First-principles data

Q: What does DFT-PBEsol give for Ga on W's site at the ⟨100⟩ edge dislocation in W in Im-3m (Burgers vector ⟨100⟩, line along ⟨011⟩, glide plane (011), one defect per 8.9 Å of line)?
A: The distance between Ga and its closest neighboring atom in the bulk is 2.76 Å and the net charge on the gallium atom from Löwdin population analysis, in the bulk is -0.80 e.